First-principles data

With r²SCAN, we obtain for AuTh [Cmcm] a first-neighbor distance r(Au–Au) of 2.96 Å and a shortest Th–Au bond length of 3.11 Å. Calculations on ScSeS [P2_1] with r²SCAN yield a shortest Sc–S bond length of 2.51 Å and a first-neighbor distance r(Se–Se) of 2.59 Å. With r2SCAN+U, we obtain for BaNi3C4O12 [R32] a shortest C–O bond length of 1.27 Å, a shortest Ni–O bond length of 2.00 Å and a shortest Ba–O bond length of 2.58 Å. With r2SCAN+rVV10, we obtain for TcHg2O2F4 [C2/m] a shortest Tc–O bond length of 1.76 Å, a shortest Tc–F bond length of 1.92 Å and a shortest Hg–O bond length of 2.13 Å. With r2SCAN+rVV10, we obtain for NbSbSe4 [C2/m] a shortest Nb–Se bond length of 2.58 Å and a shortest Sb–Se bond length of 2.77 Å. Calculations on Ga2Rh5Si [Pbam] with r²SCAN yield a shortest Rh–Si bond length of 2.37 Å and a shortest Rh–Ga bond length of 2.50 Å. With r²SCAN, we obtain for Cr2Ag2PS6 [C2/m] a shortest P–S bond length of 2.33 Å, a shortest Cr–S bond length of 2.38 Å and a shortest Ag–S bond length of 2.39 Å. With r²SCAN, we obtain for Mg6YCa5 [Immm] a shortest Y–Mg bond length of 3.34 Å and a shortest Ca–Mg bond length of 3.37 Å. With r²SCAN, we obtain for Au2AgCuPd4 [P4/mmm] a shortest Pd–Au bond length of 2.74 Å, a shortest Pd–Cu bond length of 2.74 Å and a shortest Ag–Au bond length of 2.81 Å. Calculations on PaK5S5 [C2/m] with r2SCAN+rVV10 yield a shortest Pa–S bond length of 2.61 Å and a shortest K–S bond length of 2.99 Å. With r2SCAN+rVV10, we obtain for Eu2SI2 [R-3m] a shortest Eu–S bond length of 2.98 Å and a shortest Eu–I bond length of 3.19 Å. With r²SCAN, we obtain for YbCu2 [P63/mmc] a first-neighbor distance r(Cu–Cu) of 2.56 Å and a shortest Yb–Cu bond length of 3.01 Å. Calculations on gamma-Al12Mg17 with r²SCAN yield a first-neighbor distance r(Al–Al) of 2.68 Å, a shortest Mg–Al bond length of 2.87 Å and a first-neighbor distance r(Mg–Mg) of 3.03 Å. With r²SCAN, we obtain for Ga4Ta2Sc [I4/mmm] a first-neighbor distance r(Ga–Ga) of 2.62 Å, a first-neighbor distance r(Ta–Ta) of 2.75 Å and a shortest Sc–Ga bond length of 2.81 Å. Calculations on K2H2Se [C2/c] with r²SCAN yield a first-neighbor distance r(H–H) of 0.75 Å, a shortest K–H bond length of 3.12 Å and a shortest K–Se bond length of 3.31 Å. With r²SCAN, we obtain for Na4Er3BiS8 [R-3m] a shortest Er–S bond length of 2.73 Å, a shortest Bi–S bond length of 2.80 Å and a shortest Na–S bond length of 2.86 Å. Calculations on ordered Ba0.25Ca0.75Pd2 [P3m1] with r²SCAN yield a first-neighbor distance r(Pd–Pd) of 2.71 Å, a shortest Ca–Pd bond length of 3.16 Å and a shortest Ba–Pd bond length of 3.22 Å. Calculations on Co(H2PO2)Cl·H2O [Pbca] with r2SCAN+U+rVV10 yield a shortest H–O bond length of 0.97 Å, a shortest H–P bond length of 1.40 Å, a shortest P–O bond length of 1.52 Å, a shortest Co–O bond length of 2.06 Å and a shortest H–Cl bond length of 2.34 Å. Calculations on Au2YCa [P4/mmm] with r²SCAN yield a shortest Y–Au bond length of 3.04 Å and a shortest Ca–Au bond length of 3.21 Å. With r²SCAN, we obtain for Pt3PdLa2P4 [P-4m2] a shortest Pt–P bond length of 2.42 Å, a shortest Pd–P bond length of 2.52 Å and a shortest La–P bond length of 3.21 Å. With r²SCAN, we obtain for MnFeAl4 [P4/mmm] a shortest Fe–Al bond length of 2.50 Å and a shortest Mn–Al bond length of 2.58 Å. With r2SCAN+rVV10, we obtain for NpNiTlSe3 [P2_1/m] a shortest Ni–Se bond length of 2.38 Å, a shortest Np–Se bond length of 2.84 Å and a shortest Tl–Se bond length of 3.27 Å. With r2SCAN+rVV10, we obtain for Pt4Ba3Sb4 [Immm] a shortest Pt–Sb bond length of 2.63 Å, a shortest Ba–Pt bond length of 3.41 Å and a shortest Ba–Sb bond length of 3.51 Å. With r²SCAN, we obtain for NiMnAs4 [P2/m] a shortest Ni–As bond length of 2.36 Å and a shortest Mn–As bond length of 2.48 Å.